compound & space group & system & functional & remark & result \\
\hline
RhBO$_3$ & No. 167 & - & r2SCAN & without LO-TO splitting & maximum zone-center phonon frequency (no LO-TO splitting) 1299 1/cm \\
calcite-type InBO3 & R-3c & - & r2SCAN & - & E$_g$^dir (r2SCAN starting bands) 4.04 eV \\
GaGe$_2$Te & No. 160 & temperature: 300, doping: 20 & r2SCAN & - & hole m*$_{cond}$ at p = 10²⁰ cm⁻³ and 300 K 0.34 mₑ; p-type N$_v$*K* at room temperature and a carrier density of 10²⁰ cm⁻³ 1.3; doping-optimized p-type power factor along the most favorable axis at room temperature for a 10 fs scattering time 8.6 μW/(cm K²) \\
ThSbN & No. 129 & - & r2SCAN+rVV10, from the optical spectrum & - & plasma frequency ω$_p$ of the free electrons 5.59 eV \\
ZrNiPd$_2$ & No. 123 & - & r2SCAN & - & lowest principal value of ρ$_e$-ph at room temperature from the r2SCAN functional 15.53 uOhm cm; resistivity anisotropy ρ$_{max}$/ρ$_{min}$ (r2SCAN) 1.72; r2SCAN electron-phonon resistivity at 77 K in the Ziman approximation 3.56 uOhm cm; temperature coefficient of the phonon-limited resistivity at room temperature in r2SCAN 0.357 % per K; electron transport lifetime τ$_{tr}$ at room temperature (Drude model, r2SCAN) 35.4 fs; unscreened plasma frequency ω$_p$ from the r²SCAN functional 2.53 eV \\
IrAs3 & Im-3 & - & r2SCAN & - & ratio of coherence conductivity κ$_c$ to total lattice thermal conductivity κ$_L$ at room temperature (BTE with the r2SCAN functional) 1 %; highest-to-lowest directional ratio of lattice thermal conductivity κ$_l$ at room temperature obtained by solving the BTE with r2SCAN force constants 1.00; lowest principal lattice thermal conductivity at room temperature from the phonon Boltzmann equation with r2SCAN force constants 24.69 W/(m·K); r2SCAN Boltzmann-equation mean phonon linewidth relative to frequency at room temperature 0.2 %; κ$_L$ along the highest-κ direction at room temperature (r2SCAN, BTE) 24.69 W/(m·K); phonon mean free path at which the normalized cumulative κ$_L$ reaches 0.5 (BTE with r2SCAN, T = 300 K) 192.3 nm \\
Lu$_5$Y$_2$Pd$_4$Ag$_2$ & No. 139 & - & r2SCAN & - & E$_f$ -0.66 eV atom⁻¹ \\
LuOBr & No. 129 & - & r2SCAN, of the electrons alone, at long wavelengths & - & optical birefringence 0.161; refractive index n 2.006 \\
MgRhH$_2$ & No. 123 & - & r2SCAN+rVV10, from the Fermi surface & - & mean plasma energy ħω_p 6.14 eV \\
CdSiN$_2$ & No. 122 & - & HSE06 & - & theoretical min. direct gap 3.61 eV; crystal density 5.97 g cm⁻³; signed distance to the hull of all other phases (positive above) 91 meV per atom \\
Ga$_3$AsS$_3$ & No. 38 & - & HSE06 & - & theoretical min. direct gap 2.22 eV \\
HfSeS & No. 216 & - & r2SCAN+rVV10 & - & CBM effective mass 0.33 mₑ \\
NaSbSe$_2$ & No. 43 & - & the Wannier-Mott model (on r2SCAN's masses and permittivity) & - & exciton Bohr radius (Wannier-Mott model) 28.4 Å; Wannier-Mott exciton binding energy 0.026 eV \\
AuSbTe$_3$ & No. 160 & - & optB86b-vdW & - & E$_f$ -0.05 eV atom⁻¹ \\
Li$_3$MgSn$_4$ & No. 123 & - & PBEsol & - & E$_f$ -0.32 eV atom⁻¹ \\
Sr$_4$Pb$_4$TeBr$_{14}$ & No. 44 & - & HSE06 with spin-orbit coupling & - & Rashba parameter at the conduction band minimum (HSE06) 0.58 eV Å; proportion of conduction band edge spin polarization along one axis, HSE06 hybrid functional 100 %; HSE06 overall share of conduction-band-edge spins along a single axis 100 %; HSE06 VBM valley splitting 0.000 meV; offset of the smallest direct gap above the band gap from the HSE06 hybrid functional with spin-orbit interaction 0.05 eV \\